Computed values

## Mn solute at the Σ9 (221)[1-10] STGB in fcc Rh, solute coverage 1.15 atoms/nm²
PBEsol results
remark: the same calculation in r2SCAN missed its lab check
solute segregation energy from its most stable site in bulk Rh to the most favourable segregation site (negative for exothermic segregation): -0.06 eV